Computed values

According to DFT-r2SCAN, Na2PdPtP2S8 (Fmmm) has a mean Pt–neighbor distance (4 nearest neighbors) of 2.331 Å.